Simulation summary

DFT (LDA) predicts that rutile SnO2 [P4_2/mnm] has an E − E(Cc) of -476.9 meV atom⁻¹.